According to r2SCAN+D4, P2S3 (C2) has a net magnetization of 0.0 μB per atom.
According to optB86b-vdW, aluminum thiophosphate (I$\bar{4}$) has a net magnetization of 0.0 μB per atom.